First-principles data

According to r2SCAN meta-GGA, the (111) surface of Dy2Mn2O7 (Fd-3m) (remark: may be polar) has a surface energy σ of 1.46 J/m^2.

According to r2SCAN meta-GGA, Ba3Si4Se (R3c) has a formation enthalpy of -0.89 eV/atom.

According to r2SCAN meta-GGA, strontium nitride fluoride (Pnma) has a theoretical energy gap of 1.61 eV.

According to r2SCAN meta-GGA, CsOs16Si14Sb2 (P4/mmm) has a formation enthalpy of -0.30 eV/atom.